Simulation summary

Task: estimate the PBE+D3(BJ) result for rhombohedral BiSbSe3 (R3m) (R3m-type order, 50% pairs of dissimilar atoms).
Answer: E − E(R3m order, 33% unlike pairs) -3.000 meV/atom